Crystal & Case & Method & Mean length of its H-Cu bonds to the surface (before the kick) [Å] & Atoms-in-molecules (AIM) charge on the kicked H before the impulse [e] & pre-recoil average Bader net charge of the copper atoms bonded to it [e] \\
\hline
initially bare Cu(111), then modified (added H: 6.1 per nm²) & recoil ejection of H from the surface, kick along the outward normal to the H atom, which has 3 H-Cu bonds to the surface and is outermost, 0.66 nm² cell at 0 K & r²SCAN & 1.73 & -0.27 & 0.17 \\